Formula  Case  Functional  Remark  Elastic tensor component C44 [GPa]  Elastic tensor component C55 [GPa]  Elastic tensor component C66 [GPa]
polar orthorhombic (Pca21) ZrO2 with Ce on 6.25% of the cation sites  coherently strained (001) film, -2% biaxial, disorder represented by one Zr30Ce2O64 quasirandom cell, single ferroelectric domain, 1-axis long, 3-axis parallel to the fluorite-referenced polarization  r2SCAN+rVV10  not checked against measurements  88  95  138
polar orthorhombic (Pca21) HfO2 with Gd on 12.5% of the cation sites and compensating vacancies on 3.12% of the O sites  coherently strained (111) film, -2% biaxial, disorder represented by one Hf28Gd4O62 quasirandom cell, single ferroelectric domain, 1-axis long, 3-axis parallel to the fluorite-referenced polarization  PBEsol  not checked against measurements  77  74  104